DFT results

[r²SCAN+rVV10] CsRb2Au3Sb2 (R-3m, no. 166): rms displacement of Cs along c at 298 K = 0.201 Å, square root of the mean-square displacement (MSD) of Cs along an axis normal to c at 298 K = 0.168 Å, rms displacement of Rb along c at 298 K = 0.144 Å, square root of the mean-square displacement (MSD) of Rb along an axis normal to c at 298 K = 0.165 Å, rms displacement of Au along c at 298 K = 0.170 Å, square root of the mean-square displacement (MSD) of Au along an axis normal to c at 298 K = 0.191 Å
[r²SCAN] NbO2 (P21/c, no. 14): root-mean-square displacement of niobium atoms along a at 298 K = 0.056 Å, rms vibrational amplitude of Nb in the b direction at 298 K = 0.057 Å, rms displacement of Nb along c at 298 K = 0.058 Å, root-mean-square displacement of oxygen atoms along a at 298 K = 0.078 Å, rms vibrational amplitude of O in the b direction at 298 K = 0.080 Å, rms displacement of O along c at 298 K = 0.079 Å
[r²SCAN+U] Sr3FeScO6 (R-3c, no. 167): rms displacement of O along c at 298 K = 0.077 Å, square root of the mean-square displacement (MSD) of O along an axis normal to c at 298 K = 0.086 Å
[r²SCAN+U] cryolite-type Na3CrF6: root-mean-square displacement of fluorine atoms along a at 298 K = 0.126 Å, rms vibrational amplitude of F in the b direction at 298 K = 0.122 Å, rms displacement of F along c at 298 K = 0.132 Å
[r²SCAN] Zn2GeSiN4 (I-4, no. 82): rms displacement of N along c at 298 K = 0.063 Å, square root of the mean-square displacement (MSD) of N along an axis normal to c at 298 K = 0.061 Å
[r²SCAN+U] CrSnVO6 (P42nm, no. 102): rms displacement of O along c at 298 K = 0.065 Å, square root of the mean-square displacement (MSD) of O along an axis normal to c at 298 K = 0.074 Å
[r²SCAN] MnAlSi (I4mm, no. 107): rms displacement of Mn along c at 298 K = 0.055 Å, square root of the mean-square displacement (MSD) of Mn along an axis normal to c at 298 K = 0.047 Å, rms displacement of Al along c at 298 K = 0.057 Å, square root of the mean-square displacement (MSD) of Al along an axis normal to c at 298 K = 0.066 Å, rms displacement of Si along c at 298 K = 0.062 Å, square root of the mean-square displacement (MSD) of Si along an axis normal to c at 298 K = 0.062 Å
[r²SCAN] La3ONS2 (C2/m, no. 12): root-mean-square displacement of nitrogen atoms along a at 298 K = 0.083 Å, rms vibrational amplitude of N in the b direction at 298 K = 0.085 Å, rms displacement of N along c at 298 K = 0.092 Å, root-mean-square displacement of sulfur atoms along a at 298 K = 0.112 Å, rms vibrational amplitude of S in the b direction at 298 K = 0.088 Å, rms displacement of S along c at 298 K = 0.099 Å
[r²SCAN+U] Sr2FeAl3O8 (P21, no. 4): root-mean-square displacement of aluminum atoms along a at 298 K = 0.072 Å, rms vibrational amplitude of Al in the b direction at 298 K = 0.075 Å, rms displacement of Al along c at 298 K = 0.077 Å, root-mean-square displacement of oxygen atoms along a at 298 K = 0.096 Å, rms vibrational amplitude of O in the b direction at 298 K = 0.099 Å, rms displacement of O along c at 298 K = 0.105 Å
[r²SCAN] LaBiO4 (C2/c): root-mean-square displacement of lanthanum atoms along a at 298 K = 0.069 Å, rms vibrational amplitude of La in the b direction at 298 K = 0.069 Å, rms displacement of La along c at 298 K = 0.075 Å, root-mean-square displacement of bismuth atoms along a at 298 K = 0.064 Å, rms vibrational amplitude of Bi in the b direction at 298 K = 0.070 Å, rms displacement of Bi along c at 298 K = 0.058 Å
[r²SCAN] Sc5Hf3N8 (R-3m, no. 166): rms displacement of Sc along c at 298 K = 0.054 Å, square root of the mean-square displacement (MSD) of Sc along an axis normal to c at 298 K = 0.055 Å, rms displacement of Hf along c at 298 K = 0.050 Å, square root of the mean-square displacement (MSD) of Hf along an axis normal to c at 298 K = 0.049 Å, rms displacement of N along c at 298 K = 0.059 Å, square root of the mean-square displacement (MSD) of N along an axis normal to c at 298 K = 0.059 Å
[r²SCAN] CdThMo3O12 (P63/m, no. 176): rms displacement of Cd along c at 298 K = 0.075 Å, square root of the mean-square displacement (MSD) of Cd along an axis normal to c at 298 K = 0.105 Å, rms displacement of Th along c at 298 K = 0.070 Å, square root of the mean-square displacement (MSD) of Th along an axis normal to c at 298 K = 0.079 Å, rms displacement of Mo along c at 298 K = 0.084 Å, square root of the mean-square displacement (MSD) of Mo along an axis normal to c at 298 K = 0.083 Å